r²SCAN predicts that CuGaOS [P21/c] has a cell parameter a of 8.703 Å, a lattice parameter b of 5.239 Å, a unit-cell edge length c of 5.901 Å, a density of 4.486 g/cm3, an average nearest-neighbor distance ⟨dNN⟩ of 2.044 Å and a conventional unit cell angle β of 93.61 degrees.
SevenNet-0 (machine-learned potential) predicts that Cs3O4F [I4/mmm] has an E_f of -1.3 eV/atom.
r²SCAN predicts that Ba2Si3O8 [P21] ((001)-plane biaxial strain: +0.75%) has an energy relative to the unstrained structure of 0.572 meV atom⁻¹ and an average in-plane stress (tensile positive) of 0.778 GPa.
r²SCAN gives CoNi5Cu4 [P4/mmm] (-2.4% strain applied along the [100] axis) (remark: doubtful: the average over energy may be far from the value at the Fermi level itself, and can even change the other way) a density of states within about 0.2 eV of the Fermi energy of 0.884 states/eV per atom.
PBEsol predicts that Ru7Ni [Fm-3m] (remark: doubtful) has a density of states within about 0.2 eV of the Fermi energy of 0.982 states/eV per atom.
r²SCAN predicts that Rb2FeBr5 [I4mm] (remark: not the ground state) has a largest atomic spin magnetic moment of 3.875 μ_B.
PBEsol predicts that Li2RaSiSe4 [I-42m] has an elastic Debye temperature θD of 217.4 K.
HISS predicts that MnFeCo2Ni6 [P21/m] has a density of states within about 0.4 eV of the Fermi energy of 0.188 states/eV per atom, a spin polarisation near the Fermi level of -10.33 % and a largest atomic spin magnetic moment of 3.995 μ_B.
r²SCAN gives Co2CuAl4 [R-3m] (in the Ir2CuAl4 lattice) a density of states within about 0.2 eV of the Fermi energy of 0.382 states/eV per atom.
PBEsol predicts that TeS [P1] (1.5 GPa) has a cell parameter a of 3.957 Å, a lattice parameter b of 4.033 Å, a unit-cell edge length c of 10.52 Å, a density of 5.412 g/cm3, an average nearest-neighbor distance ⟨dNN⟩ of 2.397 Å and a first-shell S bond distance (max.) of 2.556 Å.
MS-B86bl predicts that Fe6PtNi [P4/mmm] (P4/mmm order with 67% unlike pairs) (remark: doubtful: it includes the strain energy of another functional's geometry) has an energy relative to the Fm-3m ordering of -51.32 meV atom⁻¹.
HSE06 predicts that AlGaS2Se [Cm] has a cell volume per atom of 23 Å^3/atom.
PBEsol predicts that Nb5Zn [P4/mmm] (in the Zr5Zn lattice) has an average nearest-neighbor distance ⟨dNN⟩ of 2.945 Å and a ⟨dNN⟩ (Nb site, 12-fold coordination) of 3.056 Å.
HSE06+D3(BJ) predicts that Zr2TiS2Se4 [P3m1] ((0001)-plane biaxial strain: +1%) has a computed E_gap of 0.7 eV.
r²SCAN predicts that ZrTaCSn [P3m1] (ordered P3m1 structure with 33% unlike-atom pairs) has a density of 10.02 g/cm3, an average nearest-neighbor distance ⟨dNN⟩ of 2.430 Å, a cell parameter a of 3.271 Å and a unit-cell edge length c of 28.83 Å.
mBEEF predicts that MgV2S4 [Fd-3m] has a density of states within about 0.4 eV of the Fermi energy of 0.609 states/eV per atom, a spin polarisation near the Fermi level of 99.99 % and a largest atomic spin magnetic moment of 2.007 μ_B.